- tetragonal intermetallic NbCo3Al2 (space group No. 123): r²SCAN enthalpy of formation -0.37 eV atom⁻¹
- orthorhombic In4Al3Sb4As3 (space group No. 44): HSE (remark: doubtful: it includes the strain energy of another functional's geometry) enthalpy of formation -0.30 eV atom⁻¹
- TaNbRu3 (space group Cmmm): r²SCAN enthalpy of formation -0.24 eV atom⁻¹
- trigonal ordered Zr0.2Ti0.8Se2 (space group No. 164): LDA (remark: doubtful: it includes the strain energy of another functional's geometry) enthalpy of formation -1.21 eV atom⁻¹
- tetragonal intermetallic HfZrAg (space group No. 107): LDA (remark: doubtful: it includes the strain energy of another functional's geometry) enthalpy of formation -0.12 eV atom⁻¹
- tetragonal cobalt platinum germanide (Co4PtGe4) (space group No. 139): MACE-MPA-0 (machine-learned potential) enthalpy of formation 0.07 eV atom⁻¹
- monoclinic cobalt platinum titanium silicide (CoPtTi2Si4) (space group No. 6): r²SCAN enthalpy of formation -0.48 eV atom⁻¹
- ScAl6BSb8 (space group P3m1): optB88-vdW (remark: doubtful: it includes the strain energy of another functional's geometry) enthalpy of formation -0.10 eV atom⁻¹
- Co7AgNi2 (space group P3m1): MACE-MPA-0 (machine-learned potential) enthalpy of formation 0.12 eV atom⁻¹
- hexagonal indium copper aluminum germanide (In3CuAl3Ge2) (space group No. 189): MACE-MPA-0 (machine-learned potential) enthalpy of formation 0.06 eV atom⁻¹
- orthorhombic intermetallic Ti6Nb3FeIr2 (space group No. 65): mBEEF (remark: doubtful: it includes the strain energy of another functional's geometry) enthalpy of formation -0.40 eV atom⁻¹
- monoclinic molybdenum platinum selenide (MoPt2Se6) (space group No. 12): HSE (remark: doubtful: it includes the strain energy of another functional's geometry) enthalpy of formation -0.41 eV atom⁻¹